Calculated properties

amorphous SiO2 bearing 4.1 OH per nm², with adsorbed CF3 (coverage 0.69 per nm², reacted: split into CF2 (on O) and F (on Si), 1 C-F bond opened) was studied in HSE06-D3//r2SCAN+rVV10 (remark: the same calculation in r2SCAN+rVV10 missed its lab check; one small patch, and a learned potential made the glass; the surface is metastable, as it has a lower form; other products may be lower), where its adsorption energy with surface reaction, referenced to the gas-phase molecule (exothermic negative) equals -1.37 eV. Within HSE06-D3//r2SCAN+rVV10, Mo(CO)6 adsorbed on amorphous Si3N4 with 4.3 NH2 and 4.3 NH per nm² (coverage 0.86 per nm², reacted: MoC6H2NO6 (with NH2 from the surface, on Si)) (remark: not checked against measurements; one small patch, and a learned potential made the glass; the surface is metastable, as it has a lower form; other products may be lower) is found to have an adsorption energy with surface reaction, referenced to the gas-phase molecule (exothermic negative) of -0.72 eV. Within r2SCAN+rVV10, Sn(NMe2)4 adsorbed on Si(100)-(2×1), with one H on each dimer atom (coverage 0.85 per nm², reacted: split into SnC6H18N3 (on Si) and C2H6N (on Si), 1 Sn-N bond opened) (remark: not checked against measurements; other products may be lower) is found to have an adsorption energy with surface reaction, referenced to the gas-phase molecule (exothermic negative) of -1.19 eV. Within rev-vdW-DF2, ZrCp(NMe2)3 adsorbed on Mo(110), with half a layer of O in threefold hollows (2×1) (coverage 0.89 per nm², reacted: split into ZrC9H17N2 (on Mo and O) and C2H6N (on Mo), 1 Zr-N bond opened) (remark: not checked against measurements; other products may be lower) is found to have an adsorption energy with surface reaction, referenced to the gas-phase molecule (exothermic negative) of -2.90 eV. Within rev-vdW-DF2//r2SCAN+rVV10, XeF2 adsorbed on hydroxylated hexagonal La2O3(0001), with 10.0 OH per nm² (coverage 0.83 per nm², reacted: split into Xe (unbound) and 2 × F (on La), 2 Xe-F bonds opened) (remark: not checked against measurements; one of several forms of this termination; the surface is metastable, as it has a lower form; other products may be lower) is found to have an adsorption energy with surface reaction, referenced to the gas-phase molecule (exothermic negative) of -4.23 eV. dicobalt hexacarbonyl tert-butylacetylene adsorbed on hydroxylated monoclinic ZrO2(-111), with 4.5 bridging OH per nm² (coverage 0.75 per nm², reacted: 1 of its O on 1 Zr, 1 of its Co on 1 O, rearranged, and in the adsorbate 1 Co-C bond opened and 1 C-C and 1 Co-C bonds formed, and in the surface 1 Zr-O bond opened) was studied in r2SCAN+rVV10 (remark: not checked against measurements; other products may be lower), where its adsorption energy with surface reaction, referenced to the gas-phase molecule (exothermic negative) equals -1.50 eV. Within vdW-DF2, Cl2 adsorbed on bare Rh(111) (coverage 1.01 per nm², reacted: split into 2 × Cl (on Rh), 1 Cl-Cl bond opened) (remark: the same calculation in r2SCAN+rVV10 missed its lab check) is found to have an adsorption energy with surface reaction, referenced to the gas-phase molecule (exothermic negative) of -3.67 eV. Within vdW-DF2, NH2 on an otherwise clean Ti(0001) surface (coverage 0.84 per nm², reacted: split into NH (on Ti) and H (on Ti), 1 N-H bond opened) (remark: the same calculation in r2SCAN+rVV10 missed its lab check; other products may be lower) is found to have an adsorption energy with surface reaction, referenced to the gas-phase molecule (exothermic negative) of -5.71 eV. AlMe3 adsorbed on bare Si0.5Ge0.5(100), with buckled dimers (p(2×2)) (coverage 0.82 per nm², reacted: split into AlC2H6 (on Ge and Si) and CH3 (on Si), 1 Al-C bond opened) was studied in HSE06-D3//r2SCAN+rVV10 (remark: the same calculation in r2SCAN+rVV10 missed its lab check; one random arrangement of the alloy; counts from the monomer, though the vapour can be largely dimers), where its adsorption energy with surface reaction, referenced to the gas-phase molecule (exothermic negative) equals -2.54 eV. the ClF3/α-Al2O3(0001) adsorption system, bare surface (coverage 0.73 per nm², reacted: split into F2Cl (on Al) and F (on Al), 1 Cl-F bond opened) was studied in RPBE-D3//r2SCAN+rVV10 (remark: not checked against measurements; other products may be lower), where its adsorption energy with surface reaction, referenced to the gas-phase molecule (exothermic negative) equals -4.52 eV. F2 adsorbed on bare β-Ga2O3(010) (coverage 0.73 per nm², reacted: split into 2 × F (on Ga), 1 F-F bond opened) was studied in RPBE-D3//r2SCAN+rVV10 (remark: not checked against measurements; the program warned about an electronic state; the gap nearly closes, so it's sensitive to the cell and method; the surface is metastable, as it has a lower form), where its adsorption energy with surface reaction, referenced to the gas-phase molecule (exothermic negative) equals -5.35 eV. Si2H6 adsorbed on bare Cu(111) (coverage 1.14 per nm², reacted: split into 2 × SiH3 (on Cu), 1 Si-Si bond opened) was studied in r2SCAN+rVV10 (remark: this method missed its lab check; other products may be lower), where its adsorption energy with surface reaction, referenced to the gas-phase molecule (exothermic negative) equals -1.69 eV.